1. Mo2N [R-3m]: LDA (VWN) D(E) averaged from about 0.2 eV below to about 0.2 eV above E_F 0.572 states/eV per atom, Fermi-surface average of v_F 4.073 10⁵ m/s
2. HfZrSi2 [Pmc21], +3.6% shear strain between [001] and [010]: DFT (r2SCAN) D(E) averaged from about 0.2 eV below to about 0.2 eV above E_F 0.232 states/eV per atom
3. Ca2Ge [P6_3/mmc, No. 194]: PW91 D(E) averaged from about 0.2 eV below to about 0.2 eV above E_F 0.084 states/eV per atom
4. PdPt2Ni [Pmmm]: DFT-PBE D(E) averaged from about 0.2 eV below to about 0.2 eV above E_F 1.569 states/eV per atom, Fermi-surface average of v_F 2.672 10⁵ m/s, spin polarisation near the Fermi level -41.27 %, maximum local spin moment 0.875 μB
5. C15 ZrMo2 [Fd-3m], -0.8% biaxial strain in the (001) plane: r²SCAN+rVV10 D(E) averaged from about 0.2 eV below to about 0.2 eV above E_F 0.510 states/eV per atom
6. TaWSi2C4 [P3m1]: DFT (r2SCAN) D(E) averaged from about 0.2 eV below to about 0.2 eV above E_F 0.354 states/eV per atom
7. PdNiGeSi [P4mm]: DFT-PBE D(E) averaged from about 0.2 eV below to about 0.2 eV above E_F 0.313 states/eV per atom, Fermi-surface average of v_F 6.360 10⁵ m/s
8. In2Fe3 [R-3m, No. 166]: DFT-PBE D(E) averaged from about 0.2 eV below to about 0.2 eV above E_F 0.831 states/eV per atom, spin polarisation near the Fermi level -46.07 %, maximum local spin moment 2.055 μB
9. Ge2SbGaTe5 [P3m1], -1.5% biaxial strain in the (0001) plane: DFT (LDA) D(E) averaged from about 0.2 eV below to about 0.2 eV above E_F 0.325 states/eV per atom
10. SnSeTe [P-6m2]: PBE+D3(BJ) D(E) averaged from about 0.2 eV below to about 0.2 eV above E_F 0.580 states/eV per atom
11. Ru2PS [Pmm2, No. 25]: revPBE D(E) averaged from about 0.2 eV below to about 0.2 eV above E_F 0.576 states/eV per atom, Fermi-surface average of v_F 3.294 10⁵ m/s
12. GeSe2 [P-3m1, No. 164]: DFT (r2SCAN) D(E) averaged from about 0.2 eV below to about 0.2 eV above E_F 0.171 states/eV per atom, Fermi-surface average of v_F 3.037 10⁵ m/s
13. beta-tin Si: r²SCAN+rVV10 D(E) averaged from about 0.2 eV below to about 0.2 eV above E_F 0.330 states/eV per atom, Fermi-surface average of v_F 13.33 10⁵ m/s
14. CrTiS4 [Cmmm]: DFT-PBE D(E) averaged from about 0.2 eV below to about 0.2 eV above E_F 0.415 states/eV per atom, spin polarisation near the Fermi level 73.63 %, maximum local spin moment 2.293 μB
15. HfTiCN [P4/mmm, No. 123], -1.6% [001] uniaxial strain: DFT (LDA) D(E) averaged from about 0.2 eV below to about 0.2 eV above E_F 0.297 states/eV per atom, Fermi-surface average of v_F 6.542 10⁵ m/s
16. Ni6BSi2 [P-62m, No. 189]: DFT-PBEsol D(E) averaged from about 0.2 eV below to about 0.2 eV above E_F 0.457 states/eV per atom